Calculated properties

1. Ni$_2$GeO$_4$ (Fd$\bar{3}$m, no. 227), lithium substituting for germanium, 1 out of 4: r2SCAN+rVV10 calculated widest band gap in the vicinity of the Fermi level 0.755 eV, calculated electronic gap between occupied and empty levels 0.000 eV
2. Sb3AsSe8 (Cm): LDA calculated band gap 0.39 eV
3. TiS$_2$I$_2$, sheet: PBEsol ionization energy 5.78 eV
4. BaH$_4$O$_2$Br$_2$ (C2/c, no. 15), neutral oxygen vacancy, 36 atoms/cell: HSE06 calculated widest band gap in the vicinity of the Fermi level 5.750 eV, calculated electronic gap between occupied and empty levels 5.750 eV
5. CaMg6Y2 (P6/mmm), (10-10) surface, 15.6 Å film: rVV10 electron work function 3.82 eV
6. Au$_5$Ag$_3$In$_6$Sn$_2$ (Pmm2, no. 25): r2SCAN lattice parameter a 3.682 Å, b-axis length 8.774 Å, c-axis length 10.54 Å
7. WCrCo$_2$ (P4/mmm, no. 123), neutral chromium vacancy, 32-atom simulation cell, with respect to the elemental phases: r2SCAN+rVV10 E$_{form}$ 2.18 eV
8. BaLaPd$_2$Sb$_2$ (P$\bar{3}$m1, no. 164), bismuth substituting for antimony, 1 out of 8: r2SCAN energy of substitution 0.63 eV
9. Hg2Mg3STe3Se (Pm): MACE-MPA-0 (machine-learned potential) B$_0$ 36 GPa
10. Cd$_3$Hg$_2$Se$_5$ (Cm, no. 8): HSE06 calculated widest band gap in the vicinity of the Fermi level 0.755 eV, calculated electronic gap between occupied and empty levels 0.755 eV
11. Pd2Ge (P31m), Mn substituting for Ge (site 1 of 2), 1 in 9: HSE06 density of states within about 0.4 eV of the Fermi energy 0.224 states/eV per atom, DOS spin polarization near E$_F$ 3.90 %, net spin magnetic moment per cell 5.02 Bohr magnetons, largest local magnetic moment (spin contribution) 4.435 Bohr magnetons
12. AcAt3 (P63/m): HSE06 CBM effective mass 0.70 m0
13. Ba$_3$Ga$_2$Al$_3$ (P6$_3$/mmc, no. 194), lanthanum substituting for barium (14-fold site), 1 out of 12: HSE06 density of states within about 0.4 eV of the Fermi energy 0.329 states/eV per atom
14. Mg$_2$Pd (I4/mcm, no. 140): LDA calculated band gap 0.00 eV
15. Co$_2$NiTe$_6$ (P$\bar{3}$1m, no. 162): HSE06 (remark: doubtful: it includes the strain energy of another functional's geometry) formation energy per atom -0.23 eV atom⁻¹
16. TaNbMo$_2$ (Cmm2, no. 35), (010) surface, 9.2 Å thick film: rev-vdW-DF2 density of states within about 0.2 eV of the Fermi energy 0.869 states/eV per atom